atomic Rh incorporated interstitially in a-C:H ([H] = 36 at.%), Fermi level at mid-gap
functional: r²SCAN
remark: not checked against measurements; the glass is a bond-switching model
most stable charge state: 0.00 e

a-InGaO (In:Ga = 1:2), Ga atom (bonded to 5 O; 3.41 Å from the defect) at an O vacancy holding one H (charge +1; as H on metal; the missing O was bonded to 1 In and 3 Ga; nearest metals Ga at 1.9 Å, Ga at 1.9 Å, Ga at 2.2 Å, In at 2.3 Å and Ga at 3.4 Å)
functional: HSE06 on r2SCAN geometries
remark: such values missed their lab check; a learned potential made the glass
quadrupole coupling C_Q of ⁷¹Ga: -19.5 MHz

surface reaction SiH2I2(ads) → SiHI2(ads) + H(ads) on Ni/Si-terminated NiSi(111) initially covered with PF3 at 2.6 per nm², 1.16 nm² cell
functional: rev-vdW-DF2
remark: not checked against measurements; it may split as it lands; an adsorbed state may be short-lived
reaction energy (each species adsorbed separately): -1.46 eV

the gas-phase dissociative ionization e⁻ + Co(EtCp)F → CoF⁺ + EtCp + 2 e⁻
functional: ωB97M-V//ωB97X-D3(BJ)
remark: not checked against measurements
thermochemical threshold energy at 0 K: 12.19 eV

beta-Ga2O3, O vacancy defect next to a Zr dopant on a Ga site, on the Ga site with 6 O neighbours at a mean 2.00 Å and the O site with 4 Ga neighbours at a mean 2.01 Å, net spin 1 μB at charge +2 and 0 μB at charge +1, in a metastable form at charge +2 and +1
functional: HSE06
remark: one charge is never the lowest (negative U); the pair isn't bound at some charges; such energies were too low in their lab check
vertical emission energy if radiative (electron capture at charge +2): 0.68 eV
vertical photoionization energy (electron release from charge +1): 3.11 eV

α-cristobalite SiO2(101) with 4.9 single silanols per nm², adsorbed product of the step W(CO)6 → W(CO)5* + CO, coverage 0.61 per nm²
functional: r2SCAN on r2SCAN+rVV10 geometries
remark: the product may have lower forms
shift of the vacuum level by the adsorbate (relative to the adsorbate-free surface): 0.31 eV

Nb [Im-3m], free-standing 0.7 nm thick (110) film, 3 atomic layers, with 6.4 F atoms/nm² adsorbed in an ordered layer on the top face
functional: r²SCAN
relaxed interlayer spacing (layers 1 and 2 from the top): 2.301 Å
relaxed interlayer spacing (layers 2 and 3 from the top): 2.274 Å

hydrolytic cleavage of the silicon–nitrogen bond of the SiCN model compound SiF3-N(CH3)SiH3 facilitated by aqueous H3PO4, 3 further explicit waters, etchant at 1 mol/L, associative path
functional: ωB97M-V/SMD//B3LYP-D4
remark: this method missed its lab check; no saddle was found, so a constrained structure stands in for it
electronic energy of the fifth transition state relative to the separated reactants (Si-N breaks): -52.7 kJ/mol

the gas-phase oxidative addition Ir(hfac)(CO)2 + SiH2Cl2 → IrH(SiHCl2)(hfac)(CO)2, hfac: hexafluoroacetylacetonate
functional: ωB97X-D3(BJ)
Hirshfeld charge on the Ir in the first reactant: 0.10 e
Si-H distance (reacting bond in the second reactant): 1.47 Å
Si-H Mayer bond order (reacting bond in the second reactant): 0.94
Hirshfeld charge on the Si in the second reactant: 0.35 e

amorphous HfO2 on monolayer WS2, O atom (bonded to 2 Hf at 1.89 to 2.07 Å with an angle of 144°; 0.0 Å from the defect's centre; 2.0 Å into the amorphous HfO2 from the interface) at an O dangling bond (backed by one Hf) (charge -1; 2.0 Å into the amorphous HfO2 from the interface) in a stack
functional: HSE06 ΔSCF on HSE06+D3(BJ) geometries
remark: atoms' shifts narrowly missed their lab check; one small model of the interface
core-level O 1s binding-energy shift (relative to the same atom without the defect): -1.55 eV

NH2/NH-terminated a-Si3N4 (4.3 NH2 nm⁻², 4.3 NH nm⁻²), etch step (*N)2Si(OH)2 + H2O(g) + H2O(g) → (*N)Si(OH)3 + *NH + H2O(g) (H2O breaking the Si-N back bond, with a second H2O as the proton's relay; once the site has reacted with 1 H2O), at the Si that starts bonded to O at 1.65, O at 1.66, N at 1.74 and N at 1.74 Å, whose 1.74 Å bond breaks, 1.16 nm² cell
functional: HSE06-D3(BJ)//r2SCAN+rVV10
remark: one patch of a glass that a learned potential made; one site of one small amorphous model; the surface is metastable, as it has a lower form
theoretical gap of the thin slab with its surface states (before the step): 4.32 eV
highest occupied level of the slab (before the step, relative to vacuum): -5.19 eV
lowest unoccupied level of the slab (before the step, relative to vacuum): -0.87 eV

amorphous In-Ga-Zn oxide (In:Ga:Zn = 5:1:3), O atom (bonded to 2 In and 1 Zn at 2.02 to 2.05 Å), defect-free, quenched sample 5
functional: r²SCAN
remark: such values missed their lab check; a learned potential made the glass; the sign means little, as η is near 1
quadrupole coupling C_Q of ¹⁷O: 4.12 MHz
field-gradient asymmetry η: 0.91

zinc-blende CdTe [F-43m], interstitial H, net spin 1 μB at charge 0 and 0 μB at charge -1
functional: HSE06
remark: one charge is never the lowest (negative U); such values missed their lab check
relaxation energy (charge 0, from the geometry of charge -1): 0.75 eV

reaction CoCp2* + O* → Co(cyclo[CCHCHCHCH])(Cp)* + OH* on Co(0001)
functional: harmonic transition-state theory on optB88-vdW//rev-vdW-DF2
remark: the same calculation in rev-vdW-DF2 missed its lab check on barriers; an adsorbate's ring lies on the surface, and has nearly left its metal
log10 of the backward rate constant in s⁻¹ (300 °C, per site at unit coverages): -4.7

bare monoclinic HfO2(001), ordered monolayer of the sulfonic acid C10H5F17O3S (R-SO3H → RSO3* + H*, R = 1H,1H,2H,2H-perfluorodecyl, H* on a surface anion), 1.9 molecules per nm², 1 per cell
functional: rev-vdW-DF2
remark: includes a rearrangement of the surface
number of gauche bonds in the tails: 0 per cell
mean number of bonds to the surface: 2 per molecule
mean bond length from the molecule's O to the surface's Hf: 2.21 Å

tetragonal PbTiO3 [P4mm], Au dopant on a Ti site
functional: r2SCAN with HSE06 band edges
remark: spin-orbit coupling matters here, and is left out; less sure for a partly filled d or f shell; the host's gap is unsure
transition level above valence band (-1/-3): 1.18 eV
transition level below conduction band (-1/-3): 1.87 eV

rhombohedral LaAlO3 [R-3c], P dopant on a La site
functional: DD-RSH-CAM
remark: a further charge may be stable
highest stable charge: 2 e
lowest stable charge: 0.00 e

gaseous Cu(acac)(N2), name: (acetylacetonato)(dinitrogen)copper
functional: G0W0@ωB97X-D3(BJ)//ωB97X-D3(BJ)
remark: not checked against measurements
binding energy of occupied level 7 (counted from the highest, with levels of like energy grouped): 10.8 eV
binding energy of occupied level 8 (counted from the highest, with levels of like energy grouped): 12.2 eV
binding energy of occupied level 9 (counted from the highest, with levels of like energy grouped): 12.8 eV
binding energy of occupied level 10 (counted from the highest, with levels of like energy grouped): 13.4 eV
binding energy of occupied level 11 (counted from the highest, with levels of like energy grouped): 13.6 eV
binding energy of occupied level 12 (counted from the highest, with levels of like energy grouped): 14.1 eV

a-GaZnO (Ga:Zn = 1:1), O atom (neighbours Ga at 1.93 Å (which has 5 O), Ga at 1.95 Å (4 O), Zn at 2.01 Å (4 O), Zn at 2.22 Å (4 O); 2.64 Å from the defect) at an O vacancy (charge 0; the missing O was bonded to 1 Ga and 3 Zn; nearest metals Zn at 1.4 Å, Zn at 1.8 Å, Zn at 2.1 Å, Ga at 2.2 Å and Ga at 3.5 Å), 1 eV broadening, energy scale calibrated to ZnO's measured peak
functional: LAK with a full core hole on r2SCAN geometries
remark: such values missed their lab check; a learned potential made the glass
onset of the O K-edge absorption (where the cross-section reaches 0.25 Mb): 532.04 eV
centroid of the O K-edge absorption (over 528 to 548 eV): 539.04 eV
peak energy of the O K-edge absorption (1st of 3 peaks): 533.8 eV
peak energy of the O K-edge absorption (2nd of 3 peaks): 539.7 eV
peak energy of the O K-edge absorption (3rd of 3 peaks): 542.6 eV

deposition of RuAl(s) from RuCl4(g) and 7/6 Al(CH3)3(g), releasing 1/6 AlCl3(g) and 7/2 CH3Cl(g)
functional: ωB97M-V with measured sublimation enthalpies and rev-vdW-DF2's formation energy of the solid
remark: this method missed its lab check
reaction enthalpy at 298 K: -3.60 eV

reaction MoCl5(NiPr2)(g) → MoCl5(g) + NiPr2(g)
functional: r2SCAN-D4//ωB97X-D3(BJ)
remark: not checked against measurements
bond dissociation energy at 0 K: 1.06 eV

product complex of the gas-phase ligand exchange Zr(N(CH3)2)4 + Al(CH3)3 → Zr(N(CH3)2)3(CH3) + Al(N(CH3)2)(CH3)2, singlet
functional: r2SCAN-D4//ωB97X-D3(BJ)
remark: not checked against measurements
enthalpy at 298 K relative to the separated reactants: -145.1 kJ/mol

reaction Ni(CH2CHCH2)(Cp)* → Ni(CH2CHCH2)* + (Cp)* on Si-terminated NiSi2(111) precovered with 5.2 CH2CHCH2 per nm², 1.15 nm² cell
functional: harmonic transition-state theory on RPBE//rev-vdW-DF2
remark: the surface itself rearranges; the layer rearranges into a lower form than its reference; counts from the reactant's rearranged layer; the top may be too high, as its layer is in a higher form than the reactant's; the search may have missed a lower arrangement of the layer; a lower path may have been missed; only an estimate, as no saddle converged; may be too fast, as any rise to the separated fragments isn't counted; the reactant is unbound in this method, so this means little
log10 of the forward rate constant in s⁻¹ (200 °C): -41.3
log10 of the forward rate constant in s⁻¹ (300 °C): -31.8
log10 of the forward rate constant in s⁻¹ (400 °C): -25.2

3C-SiC(001) 2×1 covered by H, reaction SiHCl(g) + H* → SiH2Cl* (insertion in a surface bond) at a surface Si atom, 1.52 nm² cell
functional: r2SCAN+rVV10
remark: not checked against measurements
activation barrier (from the adsorbed state): 0.10 eV
transition-state energy (relative to the separated reactants): -0.67 eV
reverse barrier: 1.58 eV

cubic SrTiO3 (Pm-3m) with a 3.7% W fraction on the Ti sublattice (6.2×10²⁰ cm⁻³), periodic array of neutral dopants, at the undoped r2SCAN lattice, no spin-orbit coupling
functional: TASK on r2SCAN geometries
remark: not checked against measurements
Fermi level above the conduction band edge: 0.181 eV

the reaction HCOOH* → CHOH* + O* on Ru(10-15) precovered with 1.2 dmpd per nm², 1.69 nm² cell, dmpd: 2,4-dimethylpentadienyl
functional: r2SCAN+rVV10//rev-vdW-DF2
remark: the same calculation in rev-vdW-DF2 missed its lab check on clean surfaces' barriers; the clean surface was searched harder than the layer; the clean surface's cell may differ in width
energy of the transition state less that on the clean surface, both relative to the gas: 0.18 eV

clean (100) surface of copper, band of the symmetric N-C stretch of CH3 bonded to N (one mode per cell) at the reacting site after the step SiMe3(NMe2) → SiMe3* + NMe2*, 1.0 nm² cell
functional: rev-vdW-DF2
remark: the product may have lower forms
mean length of the stretching bonds: 1.468 Å

subsurface B migration toward the (100) surface of Rh, 1.7 B atoms/nm², from its most stable site up to 2.15 Å deep to that on the surface
functional: r2SCAN+rVV10 + harmonic transition-state theory on rescaled rev-vdW-DF2 geometries and vibrations
remark: not checked against measurements
log10 of the rate constant in s⁻¹ (200 °C): 11.7
log10 of the rate constant in s⁻¹ (300 °C): 12.0
log10 of the rate constant in s⁻¹ (400 °C): 12.2

reaction Al(CH3CH(CH2)CH3)(EtCp)* → Al(EtCp)* + CH3CH(CH2)CH3* on Al-terminated Ni2Al3(10-11)
functional: harmonic transition-state theory on RPBE//rev-vdW-DF2
remark: an adsorbate's ring lies on the surface, and has nearly left its metal
log10 of the forward rate constant in s⁻¹ (200 °C): 6.6
log10 of the forward rate constant in s⁻¹ (300 °C): 7.7
log10 of the forward rate constant in s⁻¹ (400 °C): 8.4

cubic diamond (C), Co substitutional, charge -2, spin 3/2, about Td symmetry, nucleus: C with 3 C at 1.49 Å and 1 Co at 1.78 Å, 1.78 Å from the atom with the most spin, mean of 4 alike
functional: r2SCAN on HSE06 geometries
remark: in a test radical the isotropic part was over 25% off the all-electron value
isotropic ¹³C hyperfine coupling a: -0.67 MHz
axial ¹³C hyperfine coupling b (A∥ = a + 2b): 6.81 MHz

clean bixbyite In2O3(111) surface, F atom (in ClF; bonded to Cl) of reacted ClF3 (split into ClF2 (on In and O) and F (on In)), coverage 0.56 per nm²
functional: PBEsol ΔSCF on r2SCAN+rVV10 geometries
remark: not checked against measurements; other products may be lower; less sure, as electrons probably drifted into a level that the hole pulls down
core-level F 1s binding-energy shift (relative to F bonded to Cl in gaseous ClF3, a mean over 3 such atoms): -2.68 eV

amorphous multicomponent oxide with In, Ga and Zn cations in a mole ratio of 2:1:3, H atom (neighbours Zn at 1.70 Å (which has 3 O), Zn at 1.80 Å (3 O); nearest O at 2.71 and 2.83 Å) at an O vacancy holding one H (charge -1; as H on metal; the missing O was bonded to 2 In and 2 Zn; nearest metals Zn at 1.8 Å, Zn at 1.9 Å, In at 2.4 Å, In at 3.1 Å and Zn at 3.5 Å)
functional: HSE06 on r2SCAN geometries
remark: such values missed their lab check, which had only other elements; a learned potential made the glass; the structure isn't a minimum in HSE06; it may ionize in a larger cell; metals trap two of the electrons, and in HSE06 such forms are almost never as stable as charge +1
quadrupole coupling C_Q of ²H: 0.048 MHz
field-gradient asymmetry η: 0.27